We ran r2SCAN+rVV10 on Ca8AuBi5 (space group I-4) and found that its m$_h$* (ab plane) is 0.73 m₀ and its m*$_h$,∥c is 0.90 m₀.

We ran r²SCAN on La$_2$BaO$_4$ (space group Pnma, No. 62) and found that its m*$_h$,b is 2.2 m₀, its m*$_h$,∥c is 6.2 m₀ and its hole effective mass along [100] is 9.3 m₀.

When HfHSBr (space group R3m, No. 160) is calculated with r2SCAN+rVV10, the m$_h$* (ab plane) is 0.77 m₀ and the m*$_h$,∥c is 2.1 m₀.

When Ba$_2$Cs$_2$TeO$_6$ (space group C2/m, No. 12) is calculated with r²SCAN, the effective mass of holes at 3° to the a-axis is 1.8 m₀, the m*$_h$,b is 2.2 m₀ and the m$_h$ at 3° to the (001) plane normal is 35 m₀.

We ran r²SCAN on CaZrGeO5 (space group P-1) and found that its effective hole mass along a direction tilted 2° from the c axis is 0.68 m₀, its hole effective mass at 14° from the a* axis is 9.9 m₀ and its effective mass of holes at 20° to the b-axis is 17 m₀.

We ran r²SCAN on InHgLi$_2$F$_8$ (space group I-4m2, No. 119) and found that its m$_h$* (ab plane) is 2.8 m₀ and its m*$_h$,∥c is 49 m₀.

When TlHgRuCl6 (space group C2) is calculated with r2SCAN+rVV10, the m*$_h$,b is 1.5 m₀, the effective hole mass along a direction tilted 4° from the c axis is 1.7 m₀ and the hole effective mass at 4° from the a* axis is 3.8 m₀.

When FeMnCsCl$_6$ (space group P312, No. 149) is calculated with r2SCAN+U+rVV10, the m$_h$* (ab plane) is 7.6 m₀ and the m*$_h$,∥c is 19 m₀.

We ran r2SCAN+rVV10 on C$_{26}$H$_{24}$CoN$_{10}$O$_4$S$_4$ (space group P-1, No. 2) and found that its effective mass of holes in a direction inclined at 7° to [1−10] is 4.9 m₀ and its effective mass of holes in a direction inclined at 5° to [110] is 30 m₀.

We ran r2SCAN+U on Mo$_2$O$_{13}$P$_3$ (space group Cc, No. 9) and found that its hole effective mass at 13° from the a* axis is 6.5 m₀ and its effective hole mass along a direction tilted 13° from the c axis is 24 m₀.

When C13H14O3S2 (space group P21) is calculated with r2SCAN+rVV10, the effective mass of holes at 2° to the a-axis is 8.0 m₀ and the m*$_h$,b is 8.6 m₀.

We ran r2SCAN+rVV10 on OsBr$_6$F$_2$ (space group P2$_1$/c, No. 14) and found that its hole effective mass at 15° from the a* axis is 1.1 m₀ and its m*$_h$,b is 1.8 m₀.

When KTl2F7 (space group Cmmm) is calculated with r²SCAN, the hole effective mass along [100] is 3.7 m₀, the m*$_h$,b is 14 m₀ and the m*$_h$,∥c is 16 m₀.

We ran r2SCAN+rVV10 on MgAgCsTe$_2$ (space group I-4m2, No. 119) and found that its m$_h$* (ab plane) is 0.62 m₀ and its m*$_h$,∥c is 13 m₀.

When CaNi2RuO6 (space group R3) is calculated with r2SCAN+U, the m$_h$* (ab plane) is 11 m₀ and the m*$_h$,∥c is 7.7 m₀.

When ZnNa$_2$B$_2$O$_5$ (space group C2/c, No. 15) is calculated with r²SCAN, the m*$_h$,b is 1.7 m₀, the effective mass of holes at 24° to the a-axis is 7.1 m₀ and the effective mass of holes in a direction inclined at 3° to [101] is 14 m₀.

We ran r2SCAN+rVV10 on C$_6$H$_{10}$ClNO (space group C2/c, No. 15) and found that its m*$_h$,b is 2.1 m₀ and its effective mass of holes in a direction inclined at 4° to [101] is 6.0 m₀.

We ran r2SCAN+rVV10 on K$_5$HBr$_4$ (space group I4/mmm, No. 139) and found that its m$_h$* (ab plane) is 6.5 m₀.

When C$_6$H$_2$Cl$_3$OTl (space group C2/c, No. 15) is calculated with r2SCAN+rVV10, the m*$_h$,b is 6.0 m₀ and the hole effective mass at 2° from the a* axis is 9.8 m₀.

We ran r²SCAN on CsCN$_3$O$_6$ (space group P2$_1$/c, No. 14) and found that its effective mass of holes in a direction inclined at 7° to [10−1] is 17 m₀, its effective mass of holes in a direction inclined at 16° to [101] is 43 m₀ and its m*$_h$,b is 46 m₀.

We ran r2SCAN+rVV10 on InCuCl$_4$ (space group I-4, No. 82) and found that its m$_h$* (ab plane) is 13 m₀ and its m*$_h$,∥c is 40 m₀.

We ran r2SCAN+rVV10 on AcCa$_2$LiSe$_4$ (space group P2/m, No. 10) and found that its hole effective mass at 4° from the a* axis is 0.57 m₀, its effective hole mass along a direction tilted 4° from the c axis is 1.4 m₀ and its m*$_h$,b is 2.5 m₀.

When PbSe (Fm-3m) is measured, the hole mass is 0.34 m_e (weighted average). When PbSe (halite, Fm-3m) is measured, the hole mass is 0.34 m_e. When lead monoselenide (PbSe) (space group P6$_3$/mmc, No. 194) is calculated with r2SCAN+rVV10, the m$_h$* (ab plane) is 0.18 m₀ and the m*$_h$,∥c is 0.26 m₀.

We ran r2SCAN+rVV10 on PaSr$_2$LiS$_5$ (space group Cmc2$_1$, No. 36) and found that its m*$_h$,∥c is 2.6 m₀, its m*$_h$,b is 4.1 m₀ and its hole effective mass along [100] is 7.0 m₀.